Compound, Symmetry, Theory, Result
Ca₃SSe₂, Immm, PET-OMat-S (machine-learned potential), "lowest optical phonon frequency at Γ (imaginary shown as negative) 108.8 1/cm; lattice thermal conductivity at room temperature, averaged over x, y and z 8.187 W m-1 K-1; average lattice thermal conductivity of the isotopically pure crystal at room temperature 8.521 W m-1 K-1"
Na3SeF, Pm-3m, GGA-PBEsol, lowest optical phonon frequency at Γ (imaginary shown as negative) 99.74 1/cm